isolated neutral Ni–La atom pair, lowest-lying state found, rV(r)/(Z_1Z_2) in atomic units / scalar-relativistic r²SCAN (remark: not checked against measurements; r2SCAN's free La atom has a configuration that isn't the lowest in CCSD(T)) / interatomic screening function at 1.6 Å separation 0.000199 / interatomic screening function at 1.8 Å separation -0.000139 / interatomic screening function at 2 Å separation -0.000286
C₂H₅/hydroxylated α-Al₂O₃(0001), bridging OH density 15.3 nm⁻², associative (non-dissociative) adsorption at 0.73 nm⁻² / r²SCAN+rVV10 (remark: not checked against measurements) / adsorption energy, negative when adsorption is favourable -0.30 eV
the first intermediate in the aqueous cleavage of the Si-O bond of SiF3-OSi(OSiH3)3 (a cluster model of SiO2) by F⁻, 3 further explicit waters, etchant at 1 mol/L, associative path; at this point: adduct / B3LYP-D4/C-PCM / Si(central)–O(leaving) bond length 1.650 Å
H-terminated Si(001)-(2×1) under −1.5% in-plane strain, reaction H* + H* → H2(g) (recombinative desorption; both atoms leave one Si atom) with both atoms from the first of two neighbouring top atoms that aren't dimerised (SiH-H and SiH-H), A = 2.29 nm² per surface cell / transition-state theory on r²SCAN+rVV10 (remark: this method missed its lab check on barriers; a higher saddle may lie on the way) / log10 of the rate constant in s⁻¹ at 400 °C -1.0 / log10 of the rate constant in s⁻¹ at 600 °C 2.7 / log10 of the rate constant in s⁻¹ at 800 °C 5.0 / log10 of the rate constant in s⁻¹ at 1000 °C 6.6
a free-standing (101) film of 8 cation layers cut from polar orthorhombic (Pca21) HfO2, polar axis c, with 3 × (O replaced by NH) on each face per 36 Å² cell / r²SCAN+rVV10 (remark: not checked against measurements; it may have no barrier to the lower form; only metastable) / interlayer spacing between cation layers 1 and 2 (numbered from the positively polarized surface) 1.511 Å / interlayer spacing between cation layers 2 and 3 (numbered from the positively polarized surface) 1.895 Å / interlayer spacing between cation layers 3 and 4 (numbered from the positively polarized surface) 1.907 Å / interlayer spacing between cation layers 4 and 5 (numbered from the positively polarized surface) 1.842 Å / interlayer spacing between cation layers 5 and 6 (numbered from the positively polarized surface) 1.852 Å / interlayer spacing between cation layers 6 and 7 (numbered from the positively polarized surface) 1.933 Å
gaseous VCl4, name: vanadium tetrachloride / B2GP-PLYP-D3(BJ)//ωB97X-D3(BJ) (remark: not checked against measurements) / vertical IP 8.36 eV / AIE 8.42 eV / vertical electron affinity EA_v 3.22 eV / adiabatic electron affinity 3.73 eV / vertical electron detachment energy of the anion 4.06 eV
La3Ir2 (R-3), r2SCAN structure / LAK (remark: the structure isn't fully relaxed) / ballistic-limit conductance per cross-sectional area, current crossing the (0001) plane 0.235 ×10¹⁵ S/m² / ballistic-limit conductance per cross-sectional area, current crossing the (101̄0) plane 0.266 ×10¹⁵ S/m² / ballistic-limit conductance per cross-sectional area, current crossing the (112̄0) plane 0.263 ×10¹⁵ S/m² / ballistic-limit conductance per cross-sectional area, current crossing the (101̄1) plane 0.261 ×10¹⁵ S/m²
CuAu-I ordered InGaAs2 (P-4m2), Tc on Ga's site, net spin 1 μB at charge +1 and 0 μB at charge 0 / HISS + one-dimensional multiphonon theory with HSE06 coupling (remark: other routes probably dominate; such values missed their lab check badly, and real capture can be far faster) / hole capture cross-section σp at 300 K via direct multiphonon emission, defect charge q = 0 before capture 3.5e-19 cm²
*CHCHCHC → *CHCHCC + *H on Al₃Ti(110) (Al-terminated) / optB88-vdW//rev-vdW-DF2 (remark: the same calculation in rev-vdW-DF2 missed its lab check) / energy barrier for the surface reaction from the adsorbed initial state 1.02 eV
gaseous CI4, name: tetraiodomethane / r²SCAN-D4//ωB97X-D3(BJ) (remark: this method's mean absolute error is over its lab check's limit) / vertical IP 8.53 eV
isolated Mo atom dissolved in a-SiOC (9% C, no H), charge state 0, averaged over cells / DFT-r2SCAN (remark: not checked against measurements; the glass is a bond-switching model) / migration barrier over 10 Å from the lowest-energy site 3.09 eV
a single Y adatom on monolayer MoS2 / DFT-PBEsol (remark: the same calculation in r2SCAN+rVV10 missed its lab check on barriers) / lowest hopping diffusion barrier 0.351 eV